DFT results

| Compound | Space group | Case | Method | Result |
|---|---|---|---|---|
| AuCuIn | - | (001) film, about 14 Å thick (on the ordered crystal's own axes) | hybrid DFT (HSE06) | work function 4.25 eV |
| ThCr2Si2-type RbCo<sub>2</sub>Se<sub>2</sub> | - | - | HSE03 | calculated band gap 0.00 eV |
| YHfCoAs2 | P63mc | (11-20) surface, 8.0 Å film | HISS+SOC | conduction band minimum below the vacuum level 3.60 eV |
| BeLa<sub>3</sub>AlS<sub>7</sub> | P6<sub>3</sub> | Sn<sub>Al</sub>, 1 out of 4 | DFT (r2SCAN) | energy of substitution 3.05 eV |